First-principles data

## FeGa in No. 221
r2SCAN+SOC results
density of states within about 0.2 eV of the Fermi energy: 1.001 states/eV per atom
largest local spin magnetic moment μ_spin: 2.423 μ_B
largest magnitude of the atomic orbital moment μL: 0.079 μ_B

## Sc2AgIn in No. 123, at 1 GPa
revTPSS results
density of states within about 0.2 eV of the Fermi energy: 0.854 states/eV per atom
⟨vF⟩: 2.961 10⁵ m/s

## RhAl3 in No. 223
r²SCAN results
density of states within about 0.2 eV of the Fermi energy: 0.155 states/eV per atom
G_VRH: 98.38 GPa
isotropic Young's modulus in the Voigt–Reuss–Hill (VRH) scheme: 242.6 GPa
C11: 308.1 GPa
C12: 73.01 GPa
C44: 87.33 GPa

## Mo3Rh2Pt in No. 187, on the lattice of Mo3Rh2Ni
r²SCAN results
density of states within about 0.2 eV of the Fermi energy: 0.780 states/eV per atom